Calculated properties

At the r²SCAN level, GaPtRuNb in I4̄m2 shows a D(EF) with spin-orbit interaction of 0.17 per eV per atom.